Simulation summary

crystal  symmetry  case  lab value  theory  remark  result
monoclinic Fe4Ni  No. 12  (100) in-plane biaxial strain of -1.5%  unstrained Fe0.8Ni0.2 (alloy): saturation moment per atom 2.22 μB  DFT-PBE  -  total magnetic moment per atom 2.0 μB/atom
trigonal Ti3Nb3C4  No. 156  -  -  DFT (LDA)  doubtful  density of states within about 0.2 eV of the Fermi energy 0.605 states/eV per atom
tetragonal In2Te5  No. 87  -  -  PET-OMat-S+D3(BJ) (machine-learned potential)  -  G_VRH 16.03 GPa; modulus of elasticity (Hill average) 39.43 GPa; elastic stiffness c11 48.16 GPa; elastic stiffness c12 8.77 GPa; elastic stiffness c13 11.76 GPa; elastic stiffness c33 60.08 GPa
In2TeSe  -  sheet, uniaxial ΔL/L_0 = +2% along the in-plane direction orthogonal to a shortest lattice vector  -  DFT-PBEsol  -  average nearest-neighbor distance 2.735 angstrom; separation of the outermost nuclei along the surface normal 5.401 angstrom; minimum distance from Te to its nearest neighbors 2.809 angstrom; longest Te bond length in the first coordination shell 2.816 angstrom; in-plane strain perpendicular to the loading direction -0.490 %